Simulation summary

CdZnSi2Sb4 in #82
functional: HSE06
calculated bandgap: 0.99 eV

Cu2GaAlO4 in #164
functional: PBEsol
atomic volume: 10.4 Å³ per atom